Simulation summary

We ran PBEsol on CuZrHf [P4/nmm] and found that its bulk resistivity at room temperature is 28.0 μΩ-cm.

When AlHf<sub>4</sub>C<sub>2</sub>As [P-6m2] is calculated with r2SCAN, the bulk resistivity at room temperature is 28.4 μΩ-cm.

When Cu<sub>2</sub>ZrHf [P4mm] (keeping the HfZrAg<sub>2</sub> lattice) is calculated with r2SCAN, the bulk resistivity at room temperature is 34.0 μΩ-cm.

When Pt (ε<sub>biax</sub> = +1% in the (110) plane, all other strains zero) is calculated with PBEsol, the bulk resistivity at room temperature is 8.7 μΩ-cm. In the lab, unstrained Pt (Fm-3m) shows a resistivity of 11 μΩ cm (bulk).

When YMg<sub>6</sub>Sr [P4/mmm] is calculated with r2SCAN, the bulk resistivity at room temperature is 20.1 μΩ-cm.

We ran r2SCAN on InIr<sub>2</sub>Sr<sub>2</sub>Si [P4mm] and found that its bulk resistivity at room temperature is 40.6 μΩ-cm.

We ran r2SCAN on AlPdTa [I4mm] and found that its bulk resistivity at room temperature is 14.9 μΩ-cm.

We ran PBEsol on CuMo<sub>3</sub> [Immm] and found that its bulk resistivity at room temperature is 25.3 μΩ-cm.